Calculations on the band of the rock of CH3 bonded to Al (the lower in wavenumber of 2 such; one mode per cell) at the reacting site after the step AlMe2* → AlMe* + Me* (earlier: AlMe3 monomer dissociates at its bond to Me) on bare amorphous-InGaZnO4 surface (in-plane cell area of 1.2 nm²) with rev-vdW-DF2 (remark: not checked against measurements; one small patch, and a learned potential made the glass; the product may have lower forms) yield an integrated IR absorption intensity per cell, polarised along the surface normal of 0.3 km/mol.
With PBE0-D3(BJ)//ωB97X-D3(BJ), we obtain for the gas-phase reaction CpIn + HCl → InCl + C5H6 an enthalpy of reaction at 298 K of -28.0 kJ/mol.
Calculations on (Sc, W) co-doped monoclinic Hf0.5Zr0.5O2 (P21/c) with 12.5% Sc and 6.25% W on the cation sites (fully relaxed, single Hf13Zr13Sc4W2O64 SQS) with HSE06 (remark: not checked against measurements) yield an average ion-clamped dielectric constant ε_∞ of 4.47.
With HSE06 on r²SCAN geometries, we obtain for an O atom (bonded to 2 Ga and 1 Zn; 2.55 Å from the defect) at an O vacancy (charge 0; the missing O was bonded to 2 Ga and 1 Zn; nearest metals Ga at 1.5 Å, Ga at 1.5 Å, Zn at 2.3 Å, Ga at 2.9 Å and Ga at 3.3 Å) in amorphous ternary oxide containing gallium and zinc in a mole ratio of 2 to 1 (remark: such values missed their lab check; a learned potential made the glass) a ¹⁷O NMR quadrupolar coupling parameter C_Q of 5.41 MHz.
With rev-vdW-DF2, we obtain for Rh(cyclo[C(CHCH3)CHCHCHCH])(1,3-cyclohexadiene) adsorbed on Rh(100) (chd: 1,3-cyclohexadiene) (remark: a bond is so stretched that an adsorbate may be little more than its pieces; an adsorbate's ring lies on the surface, and has nearly left its metal) a net charge of the adsorbed species by Bader analysis of -0.31 e, a Δφ on adsorption at 1.82 nm² per adsorbate of -1.09 eV and an upper end of the adsorbate's harmonic vibrational spectrum of 3098 cm⁻¹.
With r²SCAN+rVV10 on rev-vdW-DF2 geometries, we obtain for an ordered monolayer of the phosphonic acid C10H6F17O3P (R-PO(OH)2 → RPO3H* + ½ H2, R = 1H,1H,2H,2H-perfluorodecyl) on bare Ir(111) (2.62 molecules per nm², 1 per cell) (remark: not checked against measurements; a thicker slab probably binds a little more strongly) an energy change per molecule on reaction of the gas with the uncoated surface (negative if energy is released) of -2.02 eV.
Calculations on polar orthorhombic (Pca21) ZrO2 with Al on 6.25% of the cation sites and H on 3.12% of the anion sites (stress-free, one quasi-random Zr30Al2O62H2 cell, lowest unconstrained path found for polarization reversal in 32 formula units) with LDA (remark: not checked against measurements) yield a polarization reversal barrier of 36.0 meV per formula unit.
Calculations on an O atom (bonded to 1 In, 1 Ga and 1 Zn; 3.84 Å from the defect) at an O vacancy holding one H (charge -1; as H on metal; the missing O was bonded to 1 In, 1 Ga and 2 Zn; nearest metals In at 1.6 Å, Ga at 1.6 Å, Zn at 2.5 Å, Ga at 2.9 Å and Zn at 2.9 Å) in In-Ga-Zn oxide (amorphous, 1:1:2 metal atomic ratio) with HSE06 on r²SCAN geometries (remark: such values missed their lab check; a learned potential made the glass; metals trap two of the electrons, and in HSE06 such forms are almost never as stable as charge +1) yield a ¹⁷O NMR quadrupolar coupling parameter C_Q of 5.06 MHz.